Zr2AuAg [Pmma] by PBEsol -> volume 19.3 Å³/atom
C13H11Br2N2Sb [Cm] by r2SCAN -> static dielectric constant 4.9